First-principles data

InSO3H [P-1, no. 2], in the unit cell of InSeO3H
functional: DFT-r2SCAN
E_onset (α = 10 μm⁻¹): 3.833 eV
R(589 nm): 12.69 %
optical constant n at 589 nm: 2.100
k (589 nm): 0.100
optical constant n at 193 nm: 2.069
k (193 nm): 0.905

CuAgCa2S2F2 [P-4m2, no. 115], in the unit cell of Sr2AgCuS2F2
functional: B1WC
E_onset (α = 10 μm⁻¹): 4.036 eV
R(589 nm): 17.50 %
optical constant n at 589 nm: 2.435
k (589 nm): 0.082
optical constant n at 193 nm: 1.892
k (193 nm): 1.445

Mg3BN3 [P4/mmm, no. 123]
functional: DFT-PBEsol
E_onset (α = 10 μm⁻¹): 3.278 eV
R(589 nm): 16.07 %
optical constant n at 589 nm: 2.332
k (589 nm): 0.111
optical constant n at 193 nm: 2.405
k (193 nm): 1.026

VSrSbO6 [P1, no. 1]
functional: r2SCAN0
E_onset (α = 10 μm⁻¹): 4.790 eV
R(589 nm): 10.76 %
optical constant n at 589 nm: 1.976
k (589 nm): 0.000
optical constant n at 193 nm: 2.056
k (193 nm): 0.549

Sr2Ca2Bi2Se [I4/mmm], at 4 GPa
functional: OFR2
E_onset (α = 10 μm⁻¹): 1.482 eV
R(589 nm): 39.23 %
optical constant n at 589 nm: 3.931
k (589 nm): 1.248
optical constant n at 193 nm: 0.951
k (193 nm): 1.528

Mg4SSe2Te [Fmm2]
functional: DFT-HSE06
E_onset (α = 10 μm⁻¹): 4.612 eV
R(589 nm): 13.75 %
optical constant n at 589 nm: 2.179
k (589 nm): 0.000
optical constant n at 193 nm: 2.481
k (193 nm): 1.819

CaSbO3 [R-3, no. 148], +4.5% shear, axes [11-20] and [0001]
functional: DFT-r2SCAN
E_onset (α = 10 μm⁻¹): 2.473 eV
R(589 nm): 20.63 %
optical constant n at 589 nm: 2.664
k (589 nm): 0.006
optical constant n at 193 nm: 2.019
k (193 nm): 1.041

Bi4Ge3O12 [I4/mmm, no. 139], uniaxial strain ∥ [110]: +4.5%
functional: HSE06+D3(BJ)
E_onset (α = 10 μm⁻¹): 4.810 eV
R(589 nm): 16.76 %
optical constant n at 589 nm: 2.386
k (589 nm): 0.000
optical constant n at 193 nm: 2.931
k (193 nm): 1.579
experiment: Bi4Ge3O12 (I-43d): refractive index 2.15 (undoped)

KCO2H [Cmcm], +1% biaxial strain in the (100) plane
functional: DFT-HSE06
E_onset (α = 10 μm⁻¹): 7.290 eV
R(589 nm): 3.690 %
optical constant n at 589 nm: 1.476
k (589 nm): 0.000
optical constant n at 193 nm: 1.667
k (193 nm): 0.003

CeNiGe [P63/mmc]
functional: DFT-HSE06
E_onset (α = 10 μm⁻¹): 0.722 eV
R(589 nm): 62.45 %
optical constant n at 589 nm: 3.364
k (589 nm): 4.097
optical constant n at 193 nm: 1.965
k (193 nm): 2.304

Cu2BeGeS4 [I-4, no. 82], (001)-plane biaxial strain: -1.5%
functional: MGGAC
E_onset (α = 10 μm⁻¹): 2.463 eV
R(589 nm): 24.91 %
optical constant n at 589 nm: 2.993
k (589 nm): 0.026
optical constant n at 193 nm: 2.457
k (193 nm): 1.343

BaLi2SiO4 [I-42m, no. 121], (100)-plane biaxial strain: -2%
functional: GW (G0W0 from HSE06)
E_onset (α = 10 μm⁻¹): 8.710 eV
R(589 nm): 6.213 %
optical constant n at 589 nm: 1.664
k (589 nm): 0.000
optical constant n at 193 nm: 1.816
k (193 nm): 0.000